Calculated properties

compound, space group, system, method, remark, substitution energy [eV]
CsKHCl, P4mm, "Se substituting for Cl, 1 in 8", PET-OMat-S (machine-learned potential), -, 2.43
HgZn2S3, P6_3mc, "substitutional aluminum on the mercury site (Al_Hg), 1-in-6 replacement", PET-OMat-S (machine-learned potential), -, -1.96
TaSiC2, P3m1, "substitutional bismuth on the silicon site (Bi_Si), 1-in-9 replacement", DFT (LDA), doubtful: it includes the strain energy of another functional's geometry, 3.24
ordered Sn0.5Ge0.5O2, P-42_1m, "substitutional indium on the tin site (In_Sn), 1-in-4 replacement", DFT-PBEsol, -, 2.14
rock-salt aluminium nitride, -, "substitutional selenium on the nitrogen site (Se_N), 1-in-16 replacement", DFT-r2SCAN, doubtful: it includes the strain energy of another functional's geometry, 9.91
HfSn3S8, R-3m, "substitutional bismuth on the tin site (Bi_Sn), 1-in-6 replacement", MACE-MPA-0 (machine-learned potential), -, 0.89
ordered Hf0.4Ti0.6N, C2/m, "substitutional carbon on the nitrogen site (C_N) (site 1 of 3), 1-in-15 replacement", AM05, doubtful: it includes the strain energy of another functional's geometry, 1.98
RbMo3Te3, P63/m, "Cs substituting for Rb, 1 in 4", DFT (LDA), -, -0.09
HfSSe, P3m1, "substitutional bromine on the selenium site (Br_Se), 1-in-9 replacement", DFT-r2SCAN, doubtful: it includes the strain energy of another functional's geometry, 0.01
InGaAlP3, P3m1, "substitutional zinc on the aluminum site (Zn_Al) (site 1 of 2), 1-in-6 replacement", DFT-PBE, doubtful: it includes the strain energy of another functional's geometry, 1.30
InGaSeTe, P3m1, "substitutional iodine on the tellurium site (I_Te) (next to 3 Ga), 1-in-8 replacement", SevenNet-0+D3(BJ) (machine-learned potential), -, -0.57
Hf2Ti2NbN5, R3m, "substitutional tantalum on the niobium site (Ta_Nb), 1-in-4 replacement", PET-OMat-S (machine-learned potential), -, -0.11